Simulation summary

HSE06 gives a Si dangling bond (backed by three Si, a model of the Pb1 centre) with Al in place of the Si near the interface of Si4O5N2 on Si(001) (1.1 Å into the Si from interface 2) (remark: one site in one model; this method missed its lab check) an A_iso(27Al) of the atom with the highest spin population, q = +1 of 748.8 MHz.

HSE06 gives an O vacancy plus H close to the interface between Al2O3 and the (0001) face of GaN (a-Al2O3/GaN(000-1) N-face, interface 2, 1.1 Å into the a-Al2O3) (remark: one site in one model; the passivant doesn't stay bonded at the defect; its depth differs with its charge; this method missed its lab check) an A_iso(27Al) of the atom with the highest spin population, q = +2 of 399.8 MHz.